Relaxed structures from a DFT study of CH3CHNH adsorbed on Pt(111)

They can include metastable forms and reference structures, such as a clean host or a free molecule. Learned potentials proposed many of the starting structures, and made any amorphous part.

A slab (C2H5NPt76), relaxed in rev-vdW-DF2 with the first 38 atoms held:
84
Lattice="12.1874 0 0 -6.0937 10.5546 0 0 0 25" pbc="T T F"
Pt 0 0 6
Pt 4.811 0.555 6
Pt 9.622 1.111 6
Pt 2.245 1.667 6
Pt 7.056 2.222 6
Pt -0.321 2.777 6
Pt 4.49 3.333 6
Pt 9.301 3.889 6
Pt 1.924 4.444 6
Pt 6.735 5 6
Pt -0.641 5.555 6
Pt 4.169 6.111 6
Pt -3.207 6.666 6
Pt 1.604 7.222 6
Pt 6.414 7.777 6
Pt -0.962 8.333 6
Pt 3.849 8.888 6
Pt -3.528 9.444 6
Pt 1.283 9.999 6
Pt 3.207 0.37 8.283
Pt 8.018 0.926 8.283
Pt 0.641 1.481 8.283
Pt 5.452 2.037 8.283
Pt 10.263 2.592 8.283
Pt 2.886 3.148 8.283
Pt 7.697 3.703 8.283
Pt 0.321 4.259 8.283
Pt 5.132 4.814 8.283
Pt -2.245 5.37 8.283
Pt 2.566 5.925 8.283
Pt 7.377 6.481 8.283
Pt 0 7.036 8.283
Pt 4.811 7.592 8.283
Pt -2.566 8.147 8.283
Pt 2.245 8.703 8.283
Pt -5.132 9.258 8.283
Pt -0.321 9.814 8.283
Pt 4.49 10.369 8.283
Pt 1.593 0.206 10.538
Pt 3.859 1.862 10.537
Pt 8.669 2.421 10.548
Pt 1.287 2.97 10.532
Pt -1.266 4.09 10.53
Pt 3.558 4.629 10.537
Pt 8.345 5.206 10.531
Pt 0.98 5.756 10.531
Pt 5.785 6.298 10.535
Pt -1.588 6.874 10.535
Pt 3.221 7.412 10.537
Pt -4.167 7.983 10.536
Pt 5.456 9.09 10.533
Pt -1.917 9.645 10.537
Pt 6.435 0.746 10.571
Pt 11.181 1.306 10.613
Pt 6.135 3.489 10.613
Pt 0.664 8.551 10.569
Pt 2.884 10.198 10.568
Pt 0.029 0.041 12.848
Pt 4.813 0.597 12.813
Pt 2.267 1.714 12.837
Pt -0.262 2.846 12.844
Pt 9.359 4.012 12.797
Pt 1.963 4.479 12.827
Pt 6.759 5.1 12.85
Pt -0.603 5.607 12.831
Pt 4.198 6.143 12.84
Pt -3.185 6.737 12.832
Pt 1.634 7.223 12.836
Pt 6.438 7.83 12.835
Pt -0.959 8.364 12.837
Pt 3.888 8.907 12.809
Pt -3.518 9.494 12.831
Pt 9.688 1.203 12.93
Pt 7.08 2.357 12.921
Pt 4.507 3.378 12.851
Pt 1.271 9.931 12.932
N 8.229 1.466 14.402
C 7.659 0.194 14.819
H 6.647 0.358 15.226
H 8.538 2.094 15.157
H 3.429 9.759 15.357
C 2.427 9.952 15.773
H 1.948 8.989 15.997
H 2.545 10.507 16.724

A slab (C2H5NPt76), relaxed in rev-vdW-DF2 with the first 38 atoms held:
84
Lattice="12.1874 0 0 -6.0937 10.5546 0 0 0 25" pbc="T T F"
Pt 0 0 6
Pt 4.811 0.555 6
Pt 9.622 1.111 6
Pt 2.245 1.667 6
Pt 7.056 2.222 6
Pt -0.321 2.777 6
Pt 4.49 3.333 6
Pt 9.301 3.889 6
Pt 1.924 4.444 6
Pt 6.735 5 6
Pt -0.641 5.555 6
Pt 4.169 6.111 6
Pt -3.207 6.666 6
Pt 1.604 7.222 6
Pt 6.414 7.777 6
Pt -0.962 8.333 6
Pt 3.849 8.888 6
Pt -3.528 9.444 6
Pt 1.283 9.999 6
Pt 3.207 0.37 8.283
Pt 8.018 0.926 8.283
Pt 0.641 1.481 8.283
Pt 5.452 2.037 8.283
Pt 10.263 2.592 8.283
Pt 2.886 3.148 8.283
Pt 7.697 3.703 8.283
Pt 0.321 4.259 8.283
Pt 5.132 4.814 8.283
Pt -2.245 5.37 8.283
Pt 2.566 5.925 8.283
Pt 7.377 6.481 8.283
Pt 0 7.036 8.283
Pt 4.811 7.592 8.283
Pt -2.566 8.147 8.283
Pt 2.245 8.703 8.283
Pt -5.132 9.258 8.283
Pt -0.321 9.814 8.283
Pt 4.49 10.369 8.283
Pt 1.616 0.186 10.536
Pt 6.418 0.744 10.54
Pt 11.234 1.298 10.539
Pt 3.851 1.852 10.533
Pt 8.665 2.406 10.542
Pt 1.288 2.966 10.543
Pt 6.095 3.521 10.541
Pt -1.28 4.074 10.534
Pt 3.53 4.634 10.541
Pt 8.345 5.182 10.533
Pt 0.967 5.744 10.54
Pt 5.777 6.3 10.541
Pt 3.208 7.414 10.535
Pt -4.163 7.965 10.541
Pt 5.46 9.076 10.541
Pt 2.892 10.184 10.534
Pt -1.593 6.862 10.57
Pt 0.622 8.517 10.591
Pt -1.903 9.61 10.592
Pt 0.009 0.022 12.837
Pt 4.814 0.616 12.825
Pt 9.645 1.132 12.836
Pt 2.254 1.688 12.839
Pt 7.073 2.25 12.835
Pt -0.308 2.788 12.838
Pt 4.501 3.362 12.837
Pt 9.313 3.905 12.837
Pt 1.939 4.458 12.839
Pt 6.742 5.018 12.835
Pt -0.623 5.539 12.819
Pt 4.187 6.127 12.835
Pt -3.219 6.664 12.816
Pt 1.646 7.224 12.831
Pt 6.423 7.796 12.839
Pt 3.87 8.905 12.839
Pt -3.546 9.473 12.833
Pt 1.33 10.039 12.82
Pt -0.941 8.376 12.992
N -1.049 8.129 15
H -1.482 7.228 15.227
H 0.863 10.115 15.337
H 5.371 0.325 15.405
C -0.066 10.168 15.944
C -0.703 8.839 16.017
H 6.26 0.008 16.94
H -0.91 8.405 17.004

A slab (C2H5NPt76), relaxed in rev-vdW-DF2 with the first 38 atoms held:
84
Lattice="12.1874 0 0 -6.0937 10.5546 0 0 0 25" pbc="T T F"
Pt 0 0 6
Pt 4.811 0.555 6
Pt 9.622 1.111 6
Pt 2.245 1.667 6
Pt 7.056 2.222 6
Pt -0.321 2.777 6
Pt 4.49 3.333 6
Pt 9.301 3.889 6
Pt 1.924 4.444 6
Pt 6.735 5 6
Pt -0.641 5.555 6
Pt 4.169 6.111 6
Pt -3.207 6.666 6
Pt 1.604 7.222 6
Pt 6.414 7.777 6
Pt -0.962 8.333 6
Pt 3.849 8.888 6
Pt -3.528 9.444 6
Pt 1.283 9.999 6
Pt 3.207 0.37 8.283
Pt 8.018 0.926 8.283
Pt 0.641 1.481 8.283
Pt 5.452 2.037 8.283
Pt 10.263 2.592 8.283
Pt 2.886 3.148 8.283
Pt 7.697 3.703 8.283
Pt 0.321 4.259 8.283
Pt 5.132 4.814 8.283
Pt -2.245 5.37 8.283
Pt 2.566 5.925 8.283
Pt 7.377 6.481 8.283
Pt 0 7.036 8.283
Pt 4.811 7.592 8.283
Pt -2.566 8.147 8.283
Pt 2.245 8.703 8.283
Pt -5.132 9.258 8.283
Pt -0.321 9.814 8.283
Pt 4.49 10.369 8.283
Pt 1.608 0.189 10.54
Pt 6.419 0.744 10.541
Pt 3.849 1.859 10.535
Pt 8.666 2.409 10.541
Pt 6.101 3.521 10.541
Pt 3.534 4.628 10.534
Pt 8.351 5.185 10.536
Pt 0.966 5.744 10.54
Pt 5.782 6.297 10.539
Pt -1.602 6.852 10.533
Pt 3.212 7.406 10.542
Pt -4.165 7.965 10.543
Pt 0.643 8.521 10.541
Pt 5.455 9.074 10.534
Pt -1.923 9.634 10.541
Pt 2.892 10.182 10.533
Pt 11.235 1.307 10.57
Pt 1.263 2.962 10.591
Pt -1.262 4.055 10.592
Pt 4.828 0.572 12.835
Pt 9.61 1.109 12.817
Pt 2.287 1.669 12.831
Pt 7.064 2.241 12.839
Pt 4.51 3.35 12.839
Pt 9.282 3.918 12.833
Pt 1.971 4.484 12.82
Pt 6.743 5.022 12.837
Pt -0.639 5.616 12.824
Pt 4.192 6.131 12.836
Pt -3.199 6.688 12.839
Pt 1.62 7.25 12.835
Pt 6.427 7.787 12.838
Pt -0.952 8.362 12.837
Pt 3.86 8.904 12.837
Pt -3.514 9.458 12.839
Pt 1.289 10.017 12.835
Pt -6.076 10.539 12.819
Pt -0.3 2.821 12.991
N -0.402 2.572 14.999
H -0.807 1.658 15.228
H 1.455 4.614 15.348
H -0.156 5.327 15.381
C 0.516 4.642 15.939
C -0.08 3.295 16.015
H 0.718 5.054 16.934
H -0.273 2.856 17.003

A slab (C2H5NPt76), relaxed in rev-vdW-DF2 with the first 38 atoms held:
84
Lattice="12.1874 0 0 -6.0937 10.5546 0 0 0 25" pbc="T T F"
Pt 0 0 6
Pt 4.811 0.555 6
Pt 9.622 1.111 6
Pt 2.245 1.667 6
Pt 7.056 2.222 6
Pt -0.321 2.777 6
Pt 4.49 3.333 6
Pt 9.301 3.889 6
Pt 1.924 4.444 6
Pt 6.735 5 6
Pt -0.641 5.555 6
Pt 4.169 6.111 6
Pt -3.207 6.666 6
Pt 1.604 7.222 6
Pt 6.414 7.777 6
Pt -0.962 8.333 6
Pt 3.849 8.888 6
Pt -3.528 9.444 6
Pt 1.283 9.999 6
Pt 3.207 0.37 8.283
Pt 8.018 0.926 8.283
Pt 0.641 1.481 8.283
Pt 5.452 2.037 8.283
Pt 10.263 2.592 8.283
Pt 2.886 3.148 8.283
Pt 7.697 3.703 8.283
Pt 0.321 4.259 8.283
Pt 5.132 4.814 8.283
Pt -2.245 5.37 8.283
Pt 2.566 5.925 8.283
Pt 7.377 6.481 8.283
Pt 0 7.036 8.283
Pt 4.811 7.592 8.283
Pt -2.566 8.147 8.283
Pt 2.245 8.703 8.283
Pt -5.132 9.258 8.283
Pt -0.321 9.814 8.283
Pt 4.49 10.369 8.283
Pt 1.609 0.189 10.539
Pt 11.236 1.305 10.527
Pt 3.854 1.859 10.531
Pt 1.294 2.974 10.537
Pt -1.272 4.08 10.536
Pt 3.549 4.631 10.537
Pt 8.345 5.187 10.54
Pt 0.974 5.755 10.539
Pt 5.78 6.287 10.536
Pt -1.593 6.857 10.539
Pt 3.215 7.412 10.542
Pt -4.169 7.962 10.539
Pt 5.453 9.079 10.537
Pt -1.922 9.625 10.531
Pt 6.425 0.738 10.564
Pt 8.655 2.409 10.565
Pt 6.13 3.479 10.616
Pt 0.657 8.544 10.571
Pt 2.878 10.188 10.559
Pt 0.026 0.016 12.836
Pt 4.776 0.566 12.79
Pt 9.694 1.129 12.796
Pt 2.246 1.696 12.834
Pt -0.292 2.809 12.835
Pt 4.474 3.368 12.841
Pt 9.338 3.932 12.821
Pt 1.94 4.474 12.835
Pt 6.748 5.058 12.841
Pt -0.615 5.584 12.833
Pt 4.184 6.136 12.838
Pt -3.19 6.691 12.835
Pt 1.622 7.244 12.844
Pt 6.432 7.801 12.835
Pt -0.951 8.352 12.834
Pt 3.879 8.898 12.833
Pt -3.526 9.46 12.833
Pt 7.042 2.28 12.976
Pt 1.307 10.003 12.964
N 7.487 1.56 14.819
C 7.269 0.213 15.02
H 8.418 1.865 15.136
H 0.103 10.521 15.108
H 3.142 10.196 15.717
H 1.875 8.963 15.962
C 2.083 10.041 15.977
H 1.912 10.41 17.003

A slab (C2H5NPt76), relaxed in rev-vdW-DF2 with the first 38 atoms held:
84
Lattice="12.1874 0 0 -6.0937 10.5546 0 0 0 25" pbc="T T F"
Pt 0 0 6
Pt 4.811 0.555 6
Pt 9.622 1.111 6
Pt 2.245 1.667 6
Pt 7.056 2.222 6
Pt -0.321 2.777 6
Pt 4.49 3.333 6
Pt 9.301 3.889 6
Pt 1.924 4.444 6
Pt 6.735 5 6
Pt -0.641 5.555 6
Pt 4.169 6.111 6
Pt -3.207 6.666 6
Pt 1.604 7.222 6
Pt 6.414 7.777 6
Pt -0.962 8.333 6
Pt 3.849 8.888 6
Pt -3.528 9.444 6
Pt 1.283 9.999 6
Pt 3.207 0.37 8.283
Pt 8.018 0.926 8.283
Pt 0.641 1.481 8.283
Pt 5.452 2.037 8.283
Pt 10.263 2.592 8.283
Pt 2.886 3.148 8.283
Pt 7.697 3.703 8.283
Pt 0.321 4.259 8.283
Pt 5.132 4.814 8.283
Pt -2.245 5.37 8.283
Pt 2.566 5.925 8.283
Pt 7.377 6.481 8.283
Pt 0 7.036 8.283
Pt 4.811 7.592 8.283
Pt -2.566 8.147 8.283
Pt 2.245 8.703 8.283
Pt -5.132 9.258 8.283
Pt -0.321 9.814 8.283
Pt 4.49 10.369 8.283
Pt 1.609 0.183 10.543
Pt 11.232 1.295 10.541
Pt 8.666 2.403 10.533
Pt 1.291 2.961 10.536
Pt 6.097 3.519 10.541
Pt -1.278 4.073 10.54
Pt 3.527 4.627 10.533
Pt 8.341 5.181 10.544
Pt 0.964 5.74 10.543
Pt 5.775 6.294 10.543
Pt -1.603 6.851 10.536
Pt 3.208 7.407 10.541
Pt -4.164 7.958 10.535
Pt 0.644 8.518 10.542
Pt 5.456 9.072 10.541
Pt 2.888 10.187 10.535
Pt 6.4 0.739 10.583
Pt 3.864 1.835 10.583
Pt -1.915 9.639 10.574
Pt 0.004 0.01 12.84
Pt 9.636 1.121 12.837
Pt 2.223 1.688 12.83
Pt 7.092 2.256 12.822
Pt -0.317 2.792 12.837
Pt 4.495 3.38 12.825
Pt 9.318 3.899 12.838
Pt 1.932 4.456 12.837
Pt 6.747 5.015 12.843
Pt -0.633 5.558 12.838
Pt 4.177 6.127 12.837
Pt -3.2 6.673 12.838
Pt 1.614 7.227 12.84
Pt 6.418 7.786 12.835
Pt -0.948 8.309 12.828
Pt 3.863 8.895 12.836
Pt -3.543 9.433 12.825
Pt 1.321 9.994 12.828
Pt 4.82 0.572 12.96
N 4.783 0.512 14.981
H -1.827 10.264 15.362
H 5.848 2.176 15.453
C 5.294 1.314 15.845
C 5.174 1.136 17.313
H 4.597 0.24 17.579
H 6.178 1.069 17.761
H 4.692 2.023 17.753
